Simulation summary

vdW-DF-C09 predicts that Ru<sub>4</sub>Mo<sub>3</sub>V (P-6m2) has a magnetic moment of 0.08 μB per atom.

GGA-PBEsol predicts that NiPtCo<sub>2</sub>Cu<sub>2</sub> (P4/mmm) (-1% (001) biaxial strain) has a magnetic moment of 0.67 μB per atom.

DFT-LDA gives Ni<sub>3</sub>Fe<sub>2</sub>Mn (P2/m) a magnetic moment of 1.37 μB per atom.

GGA-PBEsol gives GaPtFeMn (F-43m) a magnetic moment of 1.03 μB per atom.